First-principles data

At the r²SCAN+rVV10 level, the band of the antisymmetric Si-O stretch of O bonded to two Si (one mode per cell) at the reacting site after the step O-H* + SiMe3(NMe2) → O-SiMe3* + HNMe2 on Si(100)-(2×1) with coadsorbed OH and H (one pair per dimer, all OH along one edge of the dimer row) (cell covering 1.2 square nanometres) (remark: not checked against measurements; this method's intensities are noisy on Si and Ge, and weak ones by twofold or more; the product may have lower forms) shows an out-of-plane IR intensity per cell of 230 km/mol.
According to rev-vdW-DF2, the band of the torsion of OH bonded to Hf (one mode per cell) at the reacting site after the step Hf-O-H* + HfCl4 → Hf-O-HfCl3* + HCl (earlier: HfCl4 binds at O-H and loses Cl as HCl, then H2O replaces the grafted group's Cl with OH, releasing HCl (three times)) on α-cristobalite SiO2(101) with 4.9 single silanols per nm² (1.6 nm² cell) (remark: not checked against measurements; the product may have lower forms; less sure, as it couples to atoms that were held) has an out-of-plane IR intensity per cell of 7.5 km/mol.